{"formula": "Ga2NiRu", "sg": "P4/mmm", "xc": "revPBE", "lowest zone-center optical phonon frequency (negative if imaginary) [cm⁻¹]": 116.0}
{"formula": "ordered Na0.5Li0.5GaTe2", "sg": "I-42m", "xc": "GGA-PBEsol", "ΔE relative to the I-4 configuration [meV atom⁻¹]": 41.80}